DFT results

[PBEsol] TaVSi2 (R-3m, no. 166): crystal density = 7.812 g/cm³, mean nearest-neighbour distance = 2.452 Å, a = 3.553 Å, lattice parameter c = 16.80 Å, average V-site bond length (6 nearest neighbors) = 2.419 Å
[PBEsol] WSe3 (Cmcm, no. 63): crystal density = 5.840 g/cm³, mean nearest-neighbour distance = 2.333 Å, a = 6.878 Å, length of lattice vector b = 7.426 Å, lattice parameter c = 9.369 Å, average distance from the Se site to its first coordination shell = 2.365 Å
[LDA] CrVO4 (Cmmm, no. 65): crystal density = 5.006 g/cm³, mean nearest-neighbour distance = 1.882 Å, a = 6.246 Å, length of lattice vector b = 6.302 Å, lattice parameter c = 2.814 Å, average Cr-site bond length (6 nearest neighbors) = 1.882 Å
[PBE] Ta3VO10 (Pm, no. 6): crystal density = 6.549 g/cm³, mean nearest-neighbour distance = 1.887 Å, a = 6.752 Å, length of lattice vector b = 3.800 Å, lattice parameter c = 7.689 Å, angle between the a and c axes of the conventional cell = 104.4 degrees
[PBE+D3(BJ)] CdI2-type TiTe2: crystal density = 6.723 g/cm³, mean nearest-neighbour distance = 2.744 Å, a = 3.690 Å, lattice parameter c = 6.349 Å, average Ti-site bond length (6 nearest neighbors) = 2.744 Å; vs measured: density = 6.34 g/cm³ (hexagonal), a = 3.782, c = 6.552 Å (hexagonal)
[PBE] HfGe (P-3m1, no. 164): crystal density = 10.18 g/cm³, mean nearest-neighbour distance = 2.634 Å, a = 3.522 Å, lattice parameter c = 7.624 Å, average Hf-site bond length (4 nearest neighbors) = 2.884 Å
[PBE] WRu2 (Fd-3m): crystal density = 14.31 g/cm³, mean nearest-neighbour distance = 2.655 Å, a = 7.102 Å, average W-site bond length (16 nearest neighbors) = 2.977 Å
[PBEsol] BaCaTiO4 (I4mm, no. 107): crystal density = 4.958 g/cm³, mean nearest-neighbour distance = 2.119 Å, a = 3.908 Å, lattice parameter c = 12.69 Å, average Ca-site bond length (9 nearest neighbors) = 2.653 Å
[PBEsol] L12 YAl3: crystal density = 3.748 g/cm³, mean nearest-neighbour distance = 2.985 Å, a = 4.222 Å, average Y-site bond length (12 nearest neighbors) = 2.985 Å; vs measured: YAl3 (phase not stated): density = 3.613 g/cm³ (X-ray density)
[PBEsol] Li2IrS3 (C2/m, no. 12): crystal density = 4.014 g/cm³, mean nearest-neighbour distance = 2.261 Å, a = 12.76 Å, length of lattice vector b = 6.870 Å, lattice parameter c = 5.784 Å, angle between the a and c axes of the conventional cell = 99.50 degrees
[PBEsol] CrFeCu4Ge2 (R-3m): crystal density = 8.309 g/cm³, mean nearest-neighbour distance = 2.509 Å, a = 4.157 Å, lattice parameter c = 20.32 Å, average distance from the Cu site to its first coordination shell = 2.643 Å
[PBEsol] Ba2Zr2Pd3O8 (I4/mmm, no. 139): crystal density = 6.710 g/cm³, mean nearest-neighbour distance = 2.176 Å, a = 4.032 Å, lattice parameter c = 27.53 Å, average Pd-site bond length (4 nearest neighbors) = 2.034 Å
[r²SCAN] HgP4 (P41212): crystal density = 5.135 g/cm³, mean nearest-neighbour distance = 2.278 Å, a = 5.249 Å, lattice parameter c = 15.23 Å, average Hg-site bond length (6 nearest neighbors) = 2.810 Å
[r2SCAN+rVV10] Ga2BN2Sb (P3m1, no. 156): crystal density = 5.964 g/cm³, mean nearest-neighbour distance = 1.933 Å, a = 2.942 Å, lattice parameter c = 11.14 Å, average B-site bond length (3 nearest neighbors) = 1.755 Å
[PBE] Hg2NaAlAs2 (Ibam): crystal density = 6.499 g/cm³, mean nearest-neighbour distance = 2.689 Å, a = 7.552 Å, length of lattice vector b = 11.51 Å, lattice parameter c = 7.066 Å, average Hg-site bond length (14 nearest neighbors) = 3.592 Å
[PBE+D3(BJ)] InGaSe2Te (R3m, no. 160): crystal density = 6.295 g/cm³, mean nearest-neighbour distance = 2.726 Å, a = 3.862 Å, lattice parameter c = 28.80 Å, average In-site bond length (6 nearest neighbors) = 2.864 Å